Computed values

crystal & case & method & remark & result \\
\hline
a Si dangling bond (backed by three N) with Sb in place of the Si near the interface of Si3N4 on the polar faces of Al0.25Ga0.75N & 5.1 Å into the amorphous Si3N4 from interface 2, the N face, (000-1), of Al0.25Ga0.75N against Si3N4 & HSE06 & one site in one model; a metastable level; involves a charge at which the stack's own anions bond to each other; this method missed its lab check & E_t − E_v (+2/+1), Al0.25Ga0.75N 1.44 eV \\
V_Al near the SiO2/Al0.25Ga0.75N interface on the polar faces of Al0.25Ga0.75N & 0.6 Å into the Al0.25Ga0.75N from interface 1, the metal face, (0001), of Al0.25Ga0.75N against SiO2, at a site bonded to 3 N + 1 O & r2SCAN & one site in one model; the same calculation in HSE06 missed its lab check & E_t − E_v (-1/-2), Al0.25Ga0.75N 1.52 eV; E_t − E_v (-2/-3), Al0.25Ga0.75N 2.29 eV \\